First-principles data

crystal; case; method; remark; fraction of the band's vibrational character from the assigned motion [%]
bare Al(111) surface; "band of the bend of CH bonded to two C (mixed with the bend of CH bonded to two C and Ru; bend of CH bonded to Al and two C; the 2nd highest in wavenumber of 6 such; one mode per cell) at the reacting site after the step RuCp2 → Ru(C5H5)* + C5H5*, lateral cell size 1.1 nm²"; r2SCAN+rVV10; the product may have lower forms; 56
amine-functionalized monoclinic HfO2(001) (3.8 bridging NH2 per nm², 3.8 bridging OH per nm²); band of the rock of NH2 bonded to two Hf (one mode per cell) at the reacting site after the step N-H* + MoO2Cl2 → N-MoO2Cl* + HCl, lateral cell size 1.1 nm²; r2SCAN+rVV10; the product may have lower forms; 64